Simulation summary

Within DFT-PBE, HfO₆Sr₂Ti (space group Amm2, #38) (remark: doubtful) is found to have a direction-averaged hole mass mh (harmonic mean) of 1.395 m_0.

Within PBE+D3(BJ), Mo₃S₈W (space group Imm2, #44) (uniaxial strain ∥ [001]: -0.75%) is found to have a direction-averaged hole mass mh (harmonic mean) of 0.710 m_0, an E(ε) − E(0) of 0.763 meV per atom and a uniaxial stress (tension positive) of -1.709 GPa.

Within DFT-r2SCAN, Ge2Sn3SiN8 (space group Pm) (+0.75% biaxial strain in the (100) plane) (remark: doubtful) is found to have a direction-averaged hole mass mh (harmonic mean) of 2.086 m_0.

Within DFT-PBE, Ca3PF3 (space group Pm-3m) is found to have a direction-averaged hole mass mh (harmonic mean) of 0.503 m_0, a Voigt–Reuss–Hill shear modulus of 33.55 GPa, a Young's modulus (Voigt–Reuss–Hill average) of 81.61 GPa, an elastic tensor component C11 of 107.6 GPa and an elastic tensor component C12 of 18.09 GPa.

Pb3ZrTi2O9 (space group Pmm2) (-2% biaxial strain in the (100) plane) was studied in DFT-r2SCAN, where its direction-averaged hole mass mh (harmonic mean) equals 0.502 m_0, its E(ε) − E(0) equals 7.096 meV per atom and its average in-plane normal stress (+ tensile, − compressive) equals -4.144 GPa.

Within DFT-PBEsol, MgO₆Si₂Zn (space group Cm, #8) (in the unit cell of MgZnGe₂O₆) (remark: doubtful) is found to have a direction-averaged hole mass mh (harmonic mean) of 6.400 m_0.

Ge₃Hf₃N₁₆Si₆ (space group P1, #1) was studied in DFT-r2SCAN, where its direction-averaged hole mass mh (harmonic mean) equals 2.226 m_0.

rock-salt magnesia (uniaxial strain ∥ [110]: -1.5%) was studied in DFT-PBE, where its direction-averaged hole mass mh (harmonic mean) equals 0.847 m_0, its E(ε) − E(0) equals 2.092 meV per atom and its uniaxial stress (tension positive) equals -4.710 GPa.

Within DFT-PBE, HgMgTe₄Zn₂ (space group P4̄m2, #115) (uniaxial strain ∥ [100]: -2.25%) is found to have a direction-averaged hole mass mh (harmonic mean) of 0.167 m_0, an E(ε) − E(0) of 2.466 meV per atom and a uniaxial stress (tension positive) of -1.091 GPa.

Within DFT-PBEsol, yttrium(III) oxide (space group R3̄c, #167) ((0001) in-plane biaxial strain of -1.5%) (remark: doubtful) is found to have a direction-averaged hole mass mh (harmonic mean) of 1.644 m_0.

Within DFT-PBE, ScInN2 (space group C2/m) is found to have a direction-averaged hole mass mh (harmonic mean) of 0.537 m_0.

BaO₆PbTi₂ (space group Pm, #6) (ε_biax = -1.5% in the (001) plane, all other strains zero) was studied in DFT-PBE, where its direction-averaged hole mass mh (harmonic mean) equals 0.594 m_0.